{"compound": "CoPt3Cu3", "space_group": "Imm2, no. 44", "method": "PBEsol", "volume [Å³ per atom]": 13}
{"compound": "ZnCd5Te6", "space_group": "P31m, no. 157", "method": "r²SCAN", "computed smallest direct gap [eV]": 1.252}
{"compound": "PdZr3Ni2Si3", "space_group": "P3m1, no. 156", "method": "SevenNet-0 (machine-learned potential)", "remark": "without LO-TO splitting", "highest zone-center phonon [cm⁻¹]": 359}
{"compound": "CSi3", "space_group": "R3m, no. 160", "method": "PBE+SOC", "density of states within about 0.2 eV of the Fermi level [states/eV per atom]": 0.214, "mean Fermi velocity [10⁵ m/s]": 7.471}
{"compound": "HfZr2TiO8", "space_group": "Cm, no. 8", "system": "uniaxial [100] strain of +2.25%", "method": "RPBE", "computed band gap [eV]": 2.9}
{"compound": "In2Ga2Se3Te", "space_group": "P3m1, no. 156", "system": "under +0.75% shear between [1-100] and [0001]", "method": "r2SCAN+D3(BJ)", "mean distance to the nearest neighbour [Å]": 2.583, "shortest distance from Ga to its first shell of neighbours [Å]": 2.438, "longest distance from Ga to its first shell of neighbours [Å]": 2.636}
{"compound": "Lu2ScInN4", "space_group": "I-4m2, no. 119", "method": "PET-MAD-S 1.6+D3(BJ) (machine-learned potential)", "lowest optical phonon at the zone centre (negative if imaginary) [cm⁻¹]": 137.1}
{"compound": "B6P", "space_group": "R-3m", "system": "-1% biaxial strain in the (10-10) plane", "method": "HSE06@PBE", "remark": "doubtful: the step to a band edge, which was taken from another method's bands, may not hold here", "computed band gap [eV]": 3.4, "observed": "unstrained B6P (boron carbide type, R-3m): band gap 3.3 eV (300 K, indirect, E perpendicular to c, optical absorption)"}